Compound, Symmetry, Case, Method, Remark, Step energy per unit length normalized to that of the step along [11̄1], Isolated-step energy per unit length (extrapolated from terrace widths of 4.5 to 13.4 Å) [meV/Å]
W (tungsten), "Im3̄m, cubic", "ledge along [001] on the (110)-oriented surface, unreconstructed, monatomic height", RPBE on rescaled PBEsol geometries, the same calculation in r2SCAN+rVV10 missed its lab check, 1.49, 272.3